A Bi dopant on a Mo site (Bi$_{\mathrm{Mo}}$) (site 3 of 3) in trigonal Mo$_7$CrN$_8$ [P3m1, trigonal] (substitution level 1/14) was studied in MACE-MPA-0 (machine-learned potential) (remark: doubtful), where its substitution energy equals 6.0 eV.

Re substituting for W in WMo2Al [P42/mmc] (1 in 8) was studied in r2SCAN-L (remark: doubtful: it includes the strain energy of another functional's geometry), where its substitution energy equals -0.2 eV.

Within PBEsol, Cd on a lattice site (Cd$_{\mathrm{Ge}}$) (site 1 of 2) in tetragonal Ge [P4$_3$2$_1$2, tetragonal] (substitution level 1/48) is found to have a substitution energy of 1.3 eV.

A La dopant on a Ca site (La$_{\mathrm{Ca}}$) in tetragonal CaSc$_2$In$_3$ [P4/mmm, tetragonal] (substitution level 1/4) was studied in HSE06, where its substitution energy equals -0.4 eV.

Within r2SCAN, a Sb dopant on a P site (Sb$_{\mathrm{P}}$) in tetragonal Ba$_4$P$_2$S [I4$_1$/amd, tetragonal] (substitution level 1/8) is found to have a substitution energy of 0.3 eV.

Within PBEsol, As substituting for P in Cd3PCl3 [Pm] (1 in 4) is found to have a substitution energy of 0.1 eV.

A Ge dopant on an As site (Ge$_{\mathrm{As}}$) in monoclinic LiSeAsS [Cm, monoclinic] (substitution level 1/8) was studied in LDA (remark: doubtful: it includes the strain energy of another functional's geometry), where its substitution energy equals -0.1 eV.

A Bi dopant on a Se site (Bi$_{\mathrm{Se}}$) in tetragonal PbSe$_2$ [I4/mcm, tetragonal] (substitution level 1/16) was studied in r2SCAN, where its substitution energy equals 1.1 eV.

Within GAM, an Au dopant on a Pt site (Au$_{\mathrm{Pt}}$) (site 1 of 2) in D024 TiPt$_3$ [P6$_3$/mmc, hexagonal] (substitution level 1/24) (remark: doubtful: it includes the strain energy of another functional's geometry) is found to have a substitution energy of 1.1 eV.

A Zn dopant on a Pd site (Zn$_{\mathrm{Pd}}$) in tetragonal SrRhPdP$_2$ [I-4m2, tetragonal] (substitution level 1/5) was studied in MACE-MPA-0 (machine-learned potential), where its substitution energy equals 0.8 eV.

A Bi dopant on a Sb site (Bi$_{\mathrm{Sb}}$) (next to 1 Al and 3 In) in trigonal InAlPSb [P3m1, trigonal] (substitution level 1/18) was studied in r2SCAN, where its substitution energy equals 0.6 eV.

Within r2SCAN, a Zn dopant on a Pd site (Zn$_{\mathrm{Pd}}$) in rhombohedral Sc$_4$RhPd$_2$In [R-3m, rhombohedral] (substitution level 1/8) is found to have a substitution energy of 1.0 eV.

Within TM, a Co dopant on a Cu site (Co$_{\mathrm{Cu}}$) in tetragonal YCuBC [P4/nmm, tetragonal] (substitution level 1/8) (remark: doubtful: it includes the strain energy of another functional's geometry) is found to have a substitution energy of -0.3 eV.

Within LDA, Se substituting for Te (next to 3 Ta) in Hf2TaS4Te2 [P3m1] (1 in 8) (remark: doubtful: it includes the strain energy of another functional's geometry) is found to have a substitution energy of -0.7 eV.

Within r2SCAN-L, Mg substituting for Sc (3-fold site) in Sc3P [Pnma] (1 in 24) (remark: doubtful: it includes the strain energy of another functional's geometry) is found to have a substitution energy of 0.6 eV.

Within r2SCAN+rVV10, a Nb dopant on a Ru site (Nb$_{\mathrm{Ru}}$) in C54 RuAl$_2$ (substitution level 1/8) is found to have a substitution energy of 3.0 eV.

Within rSCAN, a Be dopant on a Li site (Be$_{\mathrm{Li}}$) in cubic Li$_2$O [Fm-3m, cubic] (substitution level 1/32) (remark: doubtful: it includes the strain energy of another functional's geometry) is found to have a substitution energy of 3.1 eV.

Within MACE-MPA-0 (machine-learned potential), a Br dopant on a N site (Br$_{\mathrm{N}}$) in cubic MnN [Fm-3m, cubic] (substitution level 1/16) (remark: not the ground state) is found to have a substitution energy of 3.3 eV.

Lu substituting for Ru in FeSi-type RuSi [P213] (1 in 16) was studied in HSE06, where its substitution energy equals 2.1 eV.

A Cl dopant on a Te site (Cl$_{\mathrm{Te}}$) (site 1 of 5) in triclinic CdHg$_5$SeTe$_5$ [P1, triclinic] (substitution level 1/10) was studied in MACE-MPA-0+D3(BJ) (machine-learned potential), where its substitution energy equals -0.6 eV.

An Al dopant on a Cd site (Al$_{\mathrm{Cd}}$) (site 2 of 2) in tetragonal Cd$_3$HgTe$_4$ [I-42m, tetragonal] (substitution level 1/15) was studied in HSE06 (remark: doubtful), where its substitution energy equals 0.8 eV.

Within LDA, a Bi dopant on a Si site (Bi$_{\mathrm{Si}}$) in tetragonal La$_4$Si$_2$Sb [I-42d, tetragonal] (substitution level 1/8) (remark: doubtful: it includes the strain energy of another functional's geometry) is found to have a substitution energy of -0.7 eV.

A Ru dopant on a Ge site (Ru$_{\mathrm{Ge}}$) in rutile GeO$_2$ (substitution level 1/8) was studied in mBEEF (remark: doubtful: it includes the strain energy of another functional's geometry), where its substitution energy equals 2.1 eV.

A Mg dopant on a Ta site (Mg$_{\mathrm{Ta}}$) in L12 TaRh$_3$ [Pm-3m, cubic] (substitution level 1/8) was studied in r2SCAN+SOC, where its substitution energy equals 1.5 eV.

A Se dopant on an As site (Se$_{\mathrm{As}}$) in orthorhombic Cu$_3$AsS$_4$ [Pmn2$_1$, orthorhombic] (substitution level 1/4) was studied in PBEsol, where its substitution energy equals 1.2 eV.

N substituting for O (next to 2 Cd, 1 Ga and 1 In) in CdInGaO4 [Cm] (1 in 16) was studied in LDA (remark: doubtful: it includes the strain energy of another functional's geometry), where its substitution energy equals 4.3 eV.

Within HSE06, Re substituting for Sn in RhSn2 [I4/mcm] (1 in 16) is found to have a substitution energy of 3.4 eV.

A Sb dopant on a Sn site (Sb$_{\mathrm{Sn}}$) (site 2 of 4) in triclinic Sn$_2$GeSi$_2$ [P1, triclinic] (substitution level 1/12) was studied in MS1 (remark: doubtful: it includes the strain energy of another functional's geometry), where its substitution energy equals 0.7 eV.

A Ga dopant on a Pt site (Ga$_{\mathrm{Pt}}$) in hexagonal PtPd$_3$ [P-6m2, hexagonal] (substitution level 1/9) was studied in HSE06 (remark: doubtful: it includes the strain energy of another functional's geometry), where its substitution energy equals -2.5 eV.

A S dopant on an O site (S$_{\mathrm{O}}$) (5-fold site) in hexagonal RbLiCrO$_4$ [P6$_3$, hexagonal] (substitution level 1/24) was studied in HSE06 (remark: doubtful: it includes the strain energy of another functional's geometry), where its substitution energy equals 2.4 eV.

Within r2SCAN, K substituting for Mo in 2H-MoTe2 [P63/mmc] (1 in 8) (remark: doubtful: it includes the strain energy of another functional's geometry) is found to have a substitution energy of 3.6 eV.

Within HSE06, In substituting for Al (3-fold site) in YAl3C3 [P63/mmc] (1 in 18) (remark: doubtful: it includes the strain energy of another functional's geometry) is found to have a substitution energy of 2.7 eV.